HSE06 on r2SCAN+rVV10 geometries gives layered hexagonal phase of AlN containing magnesium at 16.7% and vanadium at 8.33% of the cation sites, constrained to stay flat (zero stress, one Al36Mg8V4N48 special quasirandom structure (SQS)) (remark: this method missed its lab check) a computed band gap (counting any defect levels) of 0.89 eV.

HSE06 on r2SCAN geometries gives a Zn atom (bonded to 4 O; 2.97 Å from the defect) at interstitial H (charge +1; as a hydroxyl; nearest metals Ga at 2.4 Å, In at 2.6 Å, Ga at 2.8 Å, Ga at 2.9 Å and Zn at 3.0 Å) in glassy InGaZnO4 (remark: such values missed their lab check; a learned potential made the glass; includes a lasting rearrangement of the glass) a quadrupole coupling C_Q of ⁶⁷Zn of -27.3 MHz.